First-principles data

amorphous InGaZnO$_4$ cooled from the melt at 270 K/ps, O atom (bonded to 1 In and 2 Ga at 1.87 to 2.15 Å), quenched sample no. 8, free of defects by DFT (r2SCAN) (remark: such values missed their lab check; a learned potential made the glass) → ¹⁷O QCC (C_Q) 5.69 MHz, electric-field-gradient (EFG) asymmetry η 0.31